DFT results

Task: estimate the PBEsol result for cubic PdSi in Pm-3m (under 3 GPa pressure) (remark: doubtful: two programs disagree under PBEsol).
Answer: DOS near EF (about ±0.2 eV) 0.322 states/eV per atom, average vF 9.542 10⁵ m/s and H − H(Pnma) 253.5 meV per atom

Task: estimate the HSE06 result for Ca3Bi2 in R-3c.
Answer: computed energy band gap 1.30 eV

Task: estimate the HSE06 result for tetragonal FeK2FCl4 in P4/mmm (remark: not the ground state).
Answer: largest atomic spin magnetic moment 4.199 Bohr magnetons and median optical excitation energy 11.73 eV

Task: estimate the HSE06 result for Ca2WSeO8 in P2/c (+2.25% uniaxial strain along [100]).
Answer: computed energy band gap 5.80 eV

Task: estimate the MGGAC result for MgHg5Se6 in R32.
Answer: conduction-band effective mass 0.08 m₀

Task: estimate the rev-vdW-DF2 result for MnGeO2 in Cmc21 (-2% biaxial strain in the (010) plane) (remark: doubtful).
Answer: reciprocal of the direction-averaged inverse hole effective mass 1.671 m₀

Q: What does RPA@PBEsol give for orthorhombic IrCr3 in Immm (remark: doubtful: it includes the strain energy of another functional's geometry)?
A: The formation enthalpy is 0.02 eV per atom.

Task: estimate the rVV10 result for triclinic C18H14O2Se2 in P-1.
Answer: cell volume per atom 10.6 A^3/atom